Relaxed structures from a DFT study of interstitial Na at the 90° Shockley partial in Si (Fd-3m)

They can include metastable forms and reference structures, such as a clean host or a free molecule. Learned potentials proposed many of the starting structures, and made any amorphous part.

The defect in the dipole's cell (NaSi576, net moment 0.9 μB), relaxed in r2SCAN:
577
Lattice="18.8433 -18.9121 -0.0004 21.0148 18.9121 -0.0003 0 0 15.3992" pbc="T T T"
Si 16.451 -13.001 0.03
Si 23.092 -12.98 0.039
Si 18.667 -12.207 0.029
Si 25.265 -12.137 0.037
Si 11.926 -9.851 0.021
Si 7.476 -6.65 0.043
Si 9.707 -5.789 0.038
Si 30.689 5.859 0.01
Si 32.936 6.662 0.021
Si 26.252 9.063 -0.002
Si 28.488 9.866 0.025
Si 15.184 12.153 0.046
Si 21.765 12.199 0.024
Si 17.374 12.944 0.009
Si 23.976 12.995 0.036
Si 17.302 15.28 0.025
Si 21.018 -16.15 0.079
Si 16.549 -15.36 0.067
Si 9.7 -3.373 0.059
Si 31.942 -2.85 0.143
Si 5.078 -2.748 0.093
Si 38.079 -0.411 0.091
Si 35.873 0.381 0.062
Si 35.357 2.714 0.063
Si 8.646 2.898 0.124
Si 4.349 3.576 0.089
Si 23.885 15.354 0.07
Si 19.461 16.135 0.059
Si 4.75 -0.392 0.241
Si 2.497 0.404 0.159
Si 9.092 0.62 0.523
Si 32.484 -0.611 0.693
Si 11.36 0.625 1.422
Si 15.742 -0.405 1.694
Si 28.843 -0.448 1.749
Si 24.646 0.406 1.729
Si 19.887 -3.555 1.836
Si 13.149 -3.48 1.82
Si 26.454 -3.547 1.849
Si 15.445 -2.749 1.821
Si 22.12 -2.742 1.835
Si 34.681 -0.611 1.797
Si 22.393 -0.393 1.77
Si 18.001 0.386 1.763
Si 18.283 2.734 1.823
Si 24.95 2.75 1.842
Si 11.774 2.908 1.783
Si 20.516 3.542 1.839
Si 13.99 3.591 1.806
Si 14.051 5.931 1.848
Si 15.274 -12.261 1.943
Si 15.269 -9.875 1.917
Si 21.949 -9.84 1.917
Si 28.519 -9.793 1.874
Si 17.504 -9.08 1.911
Si 10.808 -9.028 1.947
Si 24.146 -9.025 1.913
Si 30.736 -6.779 1.876
Si 17.545 -6.713 1.874
Si 24.17 -6.678 1.881
Si 13.082 -5.861 1.873
Si 19.777 -5.914 1.872
Si 26.379 -5.893 1.869
Si 28.671 -2.804 1.878
Si 27.238 3.502 1.851
Si 20.63 5.899 1.873
Si 27.32 5.877 1.89
Si 16.26 6.691 1.872
Si 22.86 6.697 1.883
Si 9.684 6.802 1.863
Si 16.285 9.034 1.914
Si 22.9 9.059 1.916
Si 11.9 9.814 1.872
Si 18.484 9.834 1.916
Si 25.128 9.85 1.928
Si 18.456 12.185 1.95
Si 17.71 -16.156 1.982
Si 19.903 -15.35 1.996
Si 19.787 -12.995 1.957
Si 21.986 -12.195 1.957
Si 10.827 -6.624 1.951
Si 32.927 -6.023 1.992
Si 6.322 -5.884 1.973
Si 6.253 -3.513 2.007
Si 35.078 -2.906 1.973
Si 8.473 -2.649 2.02
Si 39.051 0.399 2.049
Si 31.626 2.701 1.961
Si 5.44 2.768 2.025
Si 34.064 3.413 1.951
Si 7.567 3.663 2.036
Si 34.042 5.824 1.951
Si 7.506 5.995 1.967
Si 29.574 6.645 1.954
Si 29.601 9.043 1.953
Si 25.111 12.219 1.958
Si 20.653 12.981 1.955
Si 20.559 15.334 1.985
Si 22.749 16.143 2.003
Si 32.904 -3.701 2.072
Si 1.439 -0.408 2.083
Si 30.994 0.35 2.195
Si 5.811 0.421 2.192
Si 8.091 -0.312 2.382
Si 12.377 -0.309 3.417
Si 14.669 0.399 3.594
Si 27.767 0.375 3.645
Si 12.028 -2.651 3.736
Si 19.074 -0.412 3.695
Si 25.563 -0.398 3.71
Si 21.322 0.402 3.707
Na 33.099 1.208 3.749
Si 14.997 2.743 3.723
Si 10.773 3.759 3.733
Si 18.625 -9.856 3.839
Si 25.221 -9.824 3.842
Si 14.158 -9.062 3.838
Si 20.841 -9.06 3.836
Si 27.418 -9.048 3.801
Si 14.193 -6.68 3.801
Si 20.868 -6.704 3.801
Si 27.416 -6.728 3.793
Si 29.636 -6.055 3.793
Si 16.444 -5.914 3.794
Si 23.08 -5.898 3.8
Si 29.642 -3.75 3.789
Si 16.546 -3.551 3.752
Si 23.171 -3.545 3.768
Si 18.803 -2.761 3.757
Si 25.384 -2.752 3.764
Si 28.291 2.694 3.817
Si 21.599 2.751 3.762
Si 17.219 3.529 3.752
Si 23.852 3.55 3.772
Si 17.324 5.885 3.792
Si 23.964 5.91 3.806
Si 10.777 6.065 3.776
Si 12.996 6.741 3.777
Si 19.539 6.686 3.802
Si 26.212 6.687 3.821
Si 19.576 9.043 3.837
Si 12.999 9.063 3.8
Si 15.203 9.814 3.849
Si 21.789 9.841 3.846
Si 21.01 -16.157 3.931
Si 16.571 -15.361 3.895
Si 16.436 -13.003 3.872
Si 23.081 -12.993 3.888
Si 18.658 -12.216 3.872
Si 25.253 -12.157 3.886
Si 11.922 -9.861 3.867
Si 7.478 -6.652 3.893
Si 9.708 -5.79 3.888
Si 9.702 -3.374 3.909
Si 5.076 -2.75 3.944
Si 37.92 -0.444 3.928
Si 35.624 0.308 3.887
Si 35.378 2.737 3.878
Si 4.341 3.567 3.939
Si 30.677 5.838 3.913
Si 32.924 6.647 3.881
Si 26.252 9.064 3.85
Si 28.489 9.864 3.879
Si 15.179 12.144 3.907
Si 21.763 12.2 3.88
Si 17.355 12.963 3.888
Si 23.976 12.994 3.888
Si 17.278 15.309 3.94
Si 23.882 15.352 3.923
Si 19.446 16.123 3.918
Si 31.766 -2.873 3.98
Si 2.493 0.399 4.015
Si 8.648 2.898 3.973
Si 30.614 3.441 3.963
Si 4.749 -0.394 4.095
Si 31.082 -0.645 4.422
Si 9.097 0.62 4.371
Si 11.364 0.626 5.27
Si 28.895 -0.65 5.39
Si 15.744 -0.404 5.545
Si 18.003 0.384 5.616
Si 24.564 0.42 5.648
Si 11.775 2.909 5.633
Si 28.517 -9.795 5.724
Si 30.731 -6.787 5.729
Si 17.549 -6.705 5.725
Si 24.141 -6.71 5.73
Si 13.085 -5.862 5.722
Si 19.779 -5.913 5.724
Si 26.344 -5.948 5.716
Si 19.882 -3.555 5.691
Si 26.381 -3.617 5.693
Si 13.151 -3.481 5.669
Si 28.587 -2.943 5.687
Si 15.448 -2.749 5.671
Si 22.111 -2.746 5.693
Si 22.341 -0.394 5.659
Si 18.283 2.732 5.674
Si 24.925 2.759 5.711
Si 20.516 3.54 5.691
Si 27.208 3.526 5.736
Si 13.99 3.592 5.655
Si 14.05 5.932 5.698
Si 20.63 5.898 5.724
Si 16.259 6.689 5.724
Si 22.859 6.696 5.736
Si 9.685 6.801 5.713
Si 11.901 9.809 5.726
Si 17.681 -16.161 5.841
Si 19.882 -15.361 5.843
Si 13.077 -13.033 5.802
Si 19.773 -13.005 5.805
Si 15.305 -12.225 5.798
Si 21.972 -12.209 5.805
Si 15.284 -9.852 5.766
Si 21.933 -9.856 5.767
Si 17.516 -9.068 5.761
Si 24.129 -9.05 5.763
Si 10.81 -9.03 5.797
Si 10.83 -6.626 5.8
Si 32.909 -5.98 5.82
Si 6.324 -5.886 5.823
Si 34.984 -2.779 5.847
Si 34.171 3.501 5.827
Si 27.311 5.893 5.757
Si 7.506 5.994 5.817
Si 29.567 6.657 5.827
Si 16.284 9.031 5.767
Si 22.901 9.058 5.767
Si 29.601 9.051 5.812
Si 18.482 9.833 5.767
Si 25.129 9.849 5.779
Si 18.452 12.184 5.806
Si 25.113 12.218 5.808
Si 20.646 12.99 5.807
Si 20.552 15.346 5.848
Si 32.845 -3.642 5.893
Si 6.256 -3.514 5.855
Si 8.476 -2.65 5.869
Si 1.386 -0.41 5.907
Si 34.568 -0.436 5.937
Si 38.966 0.388 5.875
Si 31.905 2.684 5.914
Si 5.442 2.768 5.874
Si 7.569 3.663 5.885
Si 22.743 16.146 5.852
Si 5.821 0.423 6.037
Si 8.098 -0.312 6.23
Si 32.231 0.3 6.254
Si 12.378 -0.308 7.267
Si 27.986 0.318 7.375
Si 14.67 0.4 7.445
Si 25.702 -0.403 7.505
Si 27.416 -6.732 7.644
Si 29.638 -6.055 7.647
Si 16.447 -5.912 7.646
Si 29.634 -3.751 7.628
Si 16.545 -3.55 7.605
Si 23.179 -3.539 7.622
Si 18.802 -2.761 7.614
Si 12.03 -2.651 7.585
Si 25.397 -2.748 7.612
Si 19.056 -0.411 7.562
Si 21.295 0.406 7.586
Si 14.994 2.745 7.574
Si 28.361 2.665 7.621
Si 21.59 2.753 7.622
Si 17.218 3.526 7.602
Si 23.842 3.557 7.638
Si 10.773 3.76 7.584
Si 17.324 5.881 7.642
Si 10.777 6.065 7.627
Si 12.997 6.74 7.629
Si 16.448 -12.998 7.728
Si 23.079 -12.994 7.736
Si 18.664 -12.21 7.726
Si 25.252 -12.159 7.735
Si 11.927 -9.856 7.718
Si 18.63 -9.85 7.691
Si 25.22 -9.826 7.693
Si 14.164 -9.057 7.689
Si 20.845 -9.056 7.688
Si 27.418 -9.051 7.654
Si 14.195 -6.676 7.652
Si 20.873 -6.699 7.654
Si 7.479 -6.649 7.745
Si 23.086 -5.895 7.653
Si 9.71 -5.79 7.737
Si 23.96 5.916 7.663
Si 19.538 6.684 7.651
Si 26.207 6.697 7.682
Si 32.942 6.655 7.732
Si 19.576 9.04 7.685
Si 12.999 9.061 7.653
Si 26.251 9.071 7.706
Si 15.197 9.832 7.689
Si 21.788 9.843 7.693
Si 28.489 9.869 7.735
Si 15.166 12.169 7.737
Si 21.764 12.202 7.724
Si 17.344 12.99 7.725
Si 23.976 12.997 7.734
Si 21.005 -16.156 7.775
Si 16.547 -15.358 7.76
Si 9.704 -3.374 7.758
Si 31.766 -2.89 7.844
Si 5.079 -2.747 7.788
Si 37.928 -0.407 7.824
Si 2.482 0.399 7.832
Si 35.659 0.39 7.839
Si 35.347 2.748 7.767
Si 8.647 2.899 7.823
Si 30.688 3.394 7.805
Si 4.338 3.566 7.785
Si 30.704 5.809 7.751
Si 17.247 15.344 7.766
Si 23.887 15.356 7.768
Si 19.424 16.151 7.769
Si 4.742 -0.393 7.923
Si 9.1 0.622 8.22
Si 31.304 -0.622 8.295
Si 11.364 0.627 9.12
Si 29.041 -0.614 9.207
Si 15.736 -0.404 9.401
Si 26.423 -3.586 9.54
Si 13.149 -3.48 9.521
Si 19.893 -3.549 9.544
Si 28.639 -2.9 9.533
Si 15.445 -2.75 9.524
Si 22.126 -2.74 9.546
Si 22.403 -0.392 9.491
Si 17.992 0.386 9.478
Si 24.662 0.405 9.457
Si 18.276 2.733 9.528
Si 24.96 2.75 9.546
Si 11.775 2.911 9.483
Si 20.508 3.542 9.545
Si 13.989 3.596 9.508
Si 15.315 -12.214 9.65
Si 15.291 -9.844 9.619
Si 21.944 -9.845 9.618
Si 28.518 -9.795 9.576
Si 17.522 -9.061 9.613
Si 10.813 -9.029 9.647
Si 24.14 -9.037 9.614
Si 30.737 -6.783 9.583
Si 17.555 -6.699 9.577
Si 24.159 -6.694 9.581
Si 13.084 -5.861 9.573
Si 19.787 -5.907 9.576
Si 26.366 -5.924 9.567
Si 27.257 3.494 9.556
Si 14.049 5.937 9.552
Si 20.627 5.898 9.574
Si 27.33 5.872 9.592
Si 16.258 6.695 9.568
Si 22.854 6.702 9.587
Si 9.684 6.801 9.565
Si 16.283 9.038 9.605
Si 22.899 9.062 9.616
Si 11.902 9.812 9.579
Si 18.481 9.839 9.608
Si 25.126 9.857 9.629
Si 18.453 12.192 9.638
Si 20.649 12.992 9.649
Si 17.7 -16.146 9.687
Si 19.895 -15.349 9.694
Si 13.088 -13.018 9.661
Si 19.786 -12.995 9.656
Si 21.984 -12.199 9.656
Si 10.829 -6.625 9.651
Si 32.919 -5.984 9.674
Si 6.321 -5.877 9.67
Si 6.255 -3.507 9.703
Si 34.999 -2.773 9.702
Si 8.476 -2.648 9.717
Si 39.055 0.409 9.715
Si 31.959 2.649 9.739
Si 5.437 2.769 9.722
Si 34.176 3.523 9.686
Si 7.565 3.663 9.734
Si 7.505 5.995 9.667
Si 29.587 6.635 9.666
Si 29.607 9.039 9.656
Si 25.112 12.224 9.656
Si 20.556 15.347 9.68
Si 22.749 16.148 9.694
Si 32.863 -3.651 9.75
Si 1.438 -0.403 9.753
Si 34.632 -0.424 9.811
Si 5.813 0.422 9.876
Si 8.092 -0.31 10.072
Si 32.358 0.315 10.135
Si 12.371 -0.308 11.118
Si 28.066 0.325 11.217
Si 14.661 0.4 11.297
Si 12.026 -2.651 11.436
Si 19.082 -0.41 11.405
Si 25.766 -0.393 11.35
Si 21.337 0.401 11.421
Si 14.992 2.744 11.424
Si 10.772 3.761 11.434
Si 18.64 -9.841 11.542
Si 25.227 -9.817 11.544
Si 14.167 -9.053 11.54
Si 20.855 -9.047 11.539
Si 27.425 -9.039 11.505
Si 14.197 -6.673 11.503
Si 20.885 -6.69 11.506
Si 27.431 -6.717 11.496
Si 29.651 -6.034 11.501
Si 16.449 -5.908 11.496
Si 23.101 -5.883 11.504
Si 29.663 -3.727 11.483
Si 16.549 -3.547 11.456
Si 23.205 -3.528 11.472
Si 18.807 -2.758 11.463
Si 25.43 -2.734 11.462
Si 28.393 2.67 11.469
Si 21.6 2.752 11.462
Si 17.214 3.532 11.453
Si 23.853 3.549 11.468
Si 17.321 5.888 11.49
Si 23.963 5.911 11.504
Si 10.777 6.068 11.479
Si 12.994 6.749 11.483
Si 19.536 6.686 11.498
Si 26.212 6.689 11.513
Si 19.577 9.041 11.527
Si 12.998 9.074 11.511
Si 26.252 9.067 11.546
Si 15.204 9.823 11.537
Si 21.788 9.844 11.542
Si 21.01 -16.151 11.629
Si 16.568 -15.344 11.609
Si 16.463 -12.986 11.578
Si 23.084 -12.988 11.588
Si 18.676 -12.2 11.577
Si 25.256 -12.152 11.587
Si 11.929 -9.85 11.571
Si 7.476 -6.644 11.589
Si 9.708 -5.788 11.587
Si 9.701 -3.372 11.608
Si 5.08 -2.746 11.638
Si 38.029 -0.401 11.644
Si 35.806 0.417 11.627
Si 35.376 2.76 11.607
Si 30.731 3.379 11.628
Si 4.342 3.571 11.638
Si 30.718 5.801 11.598
Si 32.948 6.664 11.584
Si 28.487 9.875 11.57
Si 15.186 12.154 11.58
Si 21.765 12.203 11.57
Si 17.362 12.978 11.568
Si 23.977 12.998 11.584
Si 17.283 15.328 11.598
Si 23.887 15.356 11.615
Si 19.453 16.148 11.608
Si 31.803 -2.887 11.706
Si 2.511 0.407 11.687
Si 8.645 2.901 11.672
Si 4.759 -0.39 11.778
Si 9.089 0.621 12.07
Si 31.406 -0.613 12.196
Si 11.356 0.626 12.971
Si 29.125 -0.583 13.074
Si 15.74 -0.403 13.245
Si 22.427 -0.391 13.339
Si 17.998 0.387 13.314
Si 24.696 0.405 13.301
Si 11.772 2.908 13.332
Si 28.524 -9.782 13.429
Si 17.558 -6.696 13.426
Si 24.173 -6.682 13.434
Si 30.744 -6.747 13.447
Si 13.084 -5.859 13.423
Si 19.79 -5.903 13.425
Si 26.382 -5.905 13.419
Si 26.454 -3.567 13.396
Si 13.149 -3.479 13.37
Si 19.9 -3.546 13.391
Si 28.673 -2.858 13.388
Si 15.445 -2.748 13.372
Si 22.135 -2.736 13.392
Si 18.282 2.735 13.373
Si 24.955 2.754 13.385
Si 20.516 3.544 13.389
Si 27.237 3.506 13.378
Si 13.987 3.592 13.356
Si 14.049 5.931 13.398
Si 20.629 5.901 13.421
Si 27.322 5.882 13.432
Si 16.257 6.694 13.421
Si 22.859 6.698 13.432
Si 9.687 6.81 13.417
Si 11.902 9.839 13.438
Si 17.7 -16.147 13.543
Si 19.896 -15.347 13.549
Si 13.102 -13.012 13.508
Si 19.789 -12.992 13.509
Si 15.325 -12.207 13.499
Si 21.987 -12.193 13.508
Si 15.295 -9.839 13.469
Si 21.95 -9.839 13.47
Si 17.526 -9.057 13.462
Si 10.811 -9.024 13.496
Si 24.147 -9.026 13.465
Si 10.828 -6.621 13.501
Si 32.947 -6.002 13.517
Si 6.321 -5.883 13.521
Si 35.051 -2.784 13.525
Si 34.202 3.53 13.533
Si 7.51 6.001 13.518
Si 29.572 6.667 13.483
Si 16.284 9.037 13.459
Si 22.9 9.059 13.463
Si 29.601 9.059 13.492
Si 18.487 9.825 13.455
Si 25.128 9.851 13.476
Si 18.465 12.171 13.479
Si 25.111 12.22 13.505
Si 20.655 12.987 13.499
Si 20.565 15.342 13.527
Si 22.755 16.148 13.545
Si 32.924 -3.679 13.585
Si 6.252 -3.511 13.555
Si 8.472 -2.649 13.569
Si 1.465 -0.401 13.604
Si 34.826 -0.413 13.554
Si 39.094 0.413 13.563
Si 31.993 2.664 13.581
Si 5.442 2.772 13.573
Si 7.569 3.668 13.585
Si 5.812 0.424 13.738
Si 8.09 -0.311 13.929
Si 32.626 0.364 13.922
Si 12.373 -0.308 14.967
Si 28.111 0.346 15.08
Si 14.666 0.399 15.144
Si 19.074 -0.409 15.244
Si 25.792 -0.394 15.206
Si 27.467 -6.668 15.349
Si 16.446 -5.911 15.344
Si 16.547 -3.549 15.303
Si 23.205 -3.528 15.32
Si 18.804 -2.759 15.307
Si 12.026 -2.65 15.286
Si 25.432 -2.732 15.311
Si 21.322 0.404 15.252
Si 14.995 2.743 15.272
Si 28.346 2.7 15.296
Si 21.601 2.753 15.311
Si 17.218 3.53 15.301
Si 23.857 3.55 15.317
Si 10.772 3.758 15.283
Si 17.323 5.886 15.34
Si 10.778 6.064 15.326
Si 12.997 6.74 15.328
Si 18.634 -9.848 15.392
Si 25.243 -9.796 15.394
Si 14.163 -9.056 15.389
Si 20.85 -9.05 15.389
Si 27.444 -9.003 15.355
Si 14.195 -6.676 15.353
Si 20.882 -6.693 15.354
Si 23.097 -5.883 15.351
Si 29.686 -5.926 15.363
Si 29.73 -3.577 15.361
Si 30.635 3.471 15.369
Si 23.964 5.911 15.353
Si 19.539 6.687 15.351
Si 26.213 6.686 15.365
Si 19.576 9.043 15.383
Si 13.002 9.061 15.351
Si 15.204 9.821 15.393
Si 21.79 9.841 15.393
